Calculated properties

Crystal & System & Theory & Remark & Result \\
\hline
clean (110)-oriented RuAl surface & C atom (bonded to H and 2 C, and to Ru and Al of the surface) of intact adsorbed CoCp2, coverage 1.00 per nm² & RPBE ΔSCF on r2SCAN+rVV10 geometries & its lab check passed, but had no case like this; partly dissociated, with a bond stretched by over 18%; may be in another magnetic state; at best metastable, as a reacted form is lower & C 1s core-level binding energy relative to EF (calibrated against one experimental peak) 284.11 eV \\
amorphous Al2O3 surface at a coverage of 7.2 OH per nm² & C atom (in a molecule with no bond to the surface; bonded to 3 H and C; one of 2 alike) of intact adsorbed SiMe3(NEt2), coverage 0.90 per nm² & HSE06 ΔSCF on r2SCAN+rVV10 geometries & its lab check passed, but had no case like this; one small patch, and a learned potential made the glass; the surface is metastable, as it has a lower form & C 1s BE (vs. E_vac of the adsorbate-free surface, one-point calibration to experiment) 289.83 eV \\
bare NiSi(010), in the setting Pnma, whose b is the shortest axis & C atom (bonded to 3 H and B) of intact adsorbed BMe3, coverage 0.89 per nm² & RPBE ΔSCF on r2SCAN+rVV10 geometries & its lab check passed, but had no case like this; the thin slab distorts; the surface is metastable, as it has a lower form & C 1s core-level binding energy relative to EF (calibrated against one experimental peak) 283.72 eV \\
bare W(110) slab & C atom (bonded to 3 C, and to W of the surface) of intact adsorbed (2,4-dimethylpentadienyl)(ethylcyclopentadienyl)ruthenium, coverage 0.88 per nm² & r2SCAN ΔSCF on r2SCAN+rVV10 geometries & its lab check passed, but had no case like this; partly dissociated, with a bond stretched by over 18% & C 1s core-level binding energy relative to EF (calibrated against one experimental peak) 284.10 eV \\
bare Cu(100) slab & C atom (bonded to O and 2 C, and to Cu of the surface; C-O 1.44 Å, C-C 1.47 to 1.51 Å, C-surface Cu 2.00 Å) of intact adsorbed hexafluoroacetylacetone (enol), coverage 0.99 per nm² & r2SCAN ΔSCF on r2SCAN+rVV10 geometries & its lab check passed, but had no case like this & C 1s core-level binding energy relative to EF (calibrated against one experimental peak) 285.41 eV \\
Ru(0001) with a quarter monolayer of atomic oxygen adsorbed at hcp hollows in a (2×2) arrangement & C atom (in C12H9Co2O6; bonded to O and Co, and to Ru of the surface) of reacted dicobalt hexacarbonyl tert-butylacetylene (split into C12H9Co2O6 (on O and Ru) and H (on Ru)), coverage 0.57 per nm² & r2SCAN ΔSCF on r2SCAN+rVV10 geometries & its lab check passed, but had no case like this; other products may be lower & C 1s core-level binding energy relative to EF (calibrated against one experimental peak) 285.55 eV \\
(OH + H)/Si(100)-(2×1) (one pair per dimer, all OH on one side of the row) & C atom (in a molecule with no bond to the surface; bonded to O and 2 C) of intact adsorbed acetone, coverage 0.85 per nm² & PBEsol ΔSCF on r2SCAN+rVV10 geometries & the surface is metastable, as it has a lower form; at best metastable, as a reacted form is lower; less sure, as electrons probably drifted into a level that the hole pulls down; a charge-transfer final state, so the main line may lie higher & C 1s BE (vs. E_vac of the adsorbate-free surface, one-point calibration to experiment) 291.71 eV \\
bare Ta(110) slab & C atom (in C5H12AlO; bonded to 2 H and Al, and to 3 Ta of the surface) of reacted AlMe2(OiPr) (split into C5H12AlO (on Ta) and H (on Ta)), coverage 0.81 per nm² & PBEsol ΔSCF on r2SCAN+rVV10 geometries & its lab check passed, but had no case like this; other products may be lower & C 1s core-level binding energy relative to EF (calibrated against one experimental peak) 283.55 eV \\
bare cubic TaN(100), distorted & C atom (bonded to H, 2 C and Zr; one of 5 alike) of intact adsorbed ZrCp(NMe2)3, coverage 0.65 per nm² & PBEsol ΔSCF on r2SCAN+rVV10 geometries & its lab check passed, but had no case like this; the thin slab distorts; the surface is metastable, as it has a lower form; the slab is probably too thin, so it may be 0.4 eV off; the hole is probably overscreened in this small cell; a charge-transfer final state, so the main line may lie higher & C 1s core-level binding energy relative to EF (calibrated against one experimental peak) 285.36 eV \\
(0001) surface of AlN with three fluorine atoms for every four outermost aluminum atoms & C atom (bonded to H, N and C; C-N 1.35 Å, C-C 1.37 Å) of intact adsorbed pyridine, coverage 1.00 per nm² & PBEsol ΔSCF on r2SCAN+rVV10 geometries & its lab check passed, but had no case like this; the slab has an unscreened polarization field; the slab's own field lowers the top's lines by roughly 0.55 eV against the substrate's; a bond of the surface opens & C 1s BE (vs. E_vac of the adsorbate-free surface, one-point calibration to experiment) 291.87 eV \\
bare Pt(111) & C atom (in CH3; bonded to 3 H, and to Pt of the surface) of the adsorbed product of the step SiMe3* → SiMe2* + Me* (earlier: SiMe3(NMe2) dissociates at its bond to NMe2), coverage 0.94 per nm² & PBEsol ΔSCF on r2SCAN+rVV10 geometries & its lab check passed, but had no case like this; the program warned about the relaxation's electronic state; the product may have lower forms & C 1s core-level binding energy relative to EF (calibrated against one experimental peak) 283.20 eV \\
bare Pd(111) slab & C atom (in C2H5Al; bonded to 2 H, C and Al) of reacted AlEt3 (split into C2H5Al (on Pd) and 2 × C2H5 (on Pd)), coverage 0.95 per nm² & r2SCAN ΔSCF on r2SCAN+rVV10 geometries & its lab check passed, but had no case like this; other products may be lower & C 1s core-level binding energy relative to EF (calibrated against one experimental peak) 283.44 eV \\